Computed values

formula	symmetry	functional	result
Gd7BiNb8O32	No. 5	hybrid DFT (HSE06)	calculated energy gap 4.70 eV
AgMgGaTe3(111) surface	No. 8	r2SCAN+rVV10	specific surface energy 0.45 J/m^2
SbS2	C2/m	r2SCAN+rVV10	calculated smallest direct band-gap energy Eg,dir 1.64 eV
Sc5MgGa3(10-10) surface	No. 193	DFT (r2SCAN)	specific surface energy 1.29 J/m^2
Th3P4-type La3Se4(100) surface	-	DFT (r2SCAN)	specific surface energy 0.63 J/m^2
W6Mo	R-3	RPBE	CO adsorption energy using the revised PBE functional of Hammer, Hansen and Nørskov -1.553 eV
Mg2SnGeN4(210) surface	No. 31	r2SCAN+rVV10	specific surface energy 1.92 J/m^2
Zn2AlO2N	No. 36	DFT (r2SCAN)	optical dielectric constant calculated with r2SCAN 4.14